DFT results

When Ni-site Rh impurity at the edge dislocation (b = 1/2⟨110⟩) in nickel (Ni) (space group Fm-3m) (b = 1/2⟨110⟩, line direction ⟨112⟩, slip plane (111), defect spacing of 8.7 Å along the line) is calculated with RPBE, the distance from Rh to its nearest atom (in the bulk) is 2.54 Å, the Löwdin charge of Rh (in the bulk) is -0.14 e and the Hirshfeld moment of Rh (in the bulk) is 0.60 μB. We ran DFT-r2SCAN on interstitial Rh in amorphous CaMgSi2O6 (in the +2 charge state, mean over the most stable site of each cell) (remark: this method missed its lab check; a learned potential made the glass) and found that its distance from Rh to its nearest atom is 2.04 Å.